{"formula": "Ni2AuSn", "sg": "Fm-3m", "xc": "DFT-PBE", "density of states within about 0.2 eV of the Fermi level [states/eV per atom]": 0.558, "mean Fermi velocity [10⁵ m/s]": 6.361}
{"formula": "HfN (hafnium nitride)", "sg": "No. 194", "case": "under uniaxial strain of +1.2% in the [0001] direction", "xc": "DFT-PBE", "density of states within about 0.2 eV of the Fermi level [states/eV per atom]": 0.275, "energy relative to the unstrained cell [meV/atom]": 2.562, "uniaxial stress, positive in tension [GPa]": 5.933}
{"formula": "AlGaNP", "sg": "No. 25", "xc": "SCAN", "remark": "doubtful", "density of states within about 0.2 eV of the Fermi level [states/eV per atom]": 0.015}
{"formula": "ordered VSSe0.5Te0.5", "case": "2D form", "xc": "DFT (LDA)", "density of states within about 0.2 eV of the Fermi level [states/eV per atom]": 0.693, "spin polarisation near the Fermi level [%]": -31.89, "largest spin moment on one atom [μB]": 0.638}
{"formula": "Sn2Cu3Ag3", "sg": "No. 25", "case": "applied [010]–[001] shear of +4.5%", "xc": "DFT-PBEsol", "density of states within about 0.2 eV of the Fermi level [states/eV per atom]": 0.286}
{"formula": "ordered ZnTe0.75Se0.25", "sg": "No. 221", "xc": "DFT-PBE", "density of states within about 0.2 eV of the Fermi level [states/eV per atom]": 0.492}
{"formula": "TaVC2", "sg": "P4/mmm", "xc": "DFT-PBEsol", "density of states within about 0.2 eV of the Fermi level [states/eV per atom]": 0.512, "mean Fermi velocity [10⁵ m/s]": 5.144}
{"formula": "Heusler MnCo2Si", "sg": "No. 225", "case": "applied [110]–[001] shear of +6.75%", "xc": "DFT (r2SCAN)", "density of states within about 0.2 eV of the Fermi level [states/eV per atom]": 0.274, "mean Fermi velocity [10⁵ m/s]": 5.768, "spin polarisation near the Fermi level [%]": 98.94, "largest spin moment on one atom [μB]": 3.045, "experiment": "unstrained MnCo2Si (L21, Fm-3m): ordered moment = 3.6 μB (for Mn)"}
{"formula": "Ta6CN2", "sg": "No. 149", "case": "(10-10)-plane biaxial strain: +1.6%", "xc": "BLYP", "density of states within about 0.2 eV of the Fermi level [states/eV per atom]": 0.310, "energy relative to the unstrained cell [meV/atom]": 10.39, "mean in-plane stress, positive in tension [GPa]": 7.010}
{"formula": "BN (boron nitride)", "sg": "No. 187", "xc": "non-SCC DFTB+LJ (tight binding)", "density of states within about 0.2 eV of the Fermi level [states/eV per atom]": 0.144}
{"formula": "ordered Hf0.6Zr0.4C", "sg": "No. 166", "case": "applied [0001]–[1-100] shear of +3.6%", "xc": "DFT (r2SCAN)", "density of states within about 0.2 eV of the Fermi level [states/eV per atom]": 0.122}
{"formula": "SbGaP2", "sg": "No. 59", "xc": "LAK", "remark": "doubtful", "density of states within about 0.2 eV of the Fermi level [states/eV per atom]": 0.304}